Simulation summary

When a freestanding (001)-oriented HfO₂ thin film 6 cation layers thick, cut from the ferroelectric orthorhombic Pca2_1 phase (polar axis c, each 1 by 2 cell of 52 Å² takes up 2 OH⁻ on the positive face and as many H⁺ on the negative, and has 1 O vacancy plus mid-film doping with 2 Sm for Hf) is calculated with r2SCAN+rVV10 (remark: not checked against measurements; the doped film is only metastable), the solution energy (taking up bixbyite Sm2O3 and giving off monoclinic HfO2) is -0.061 eV per Sm.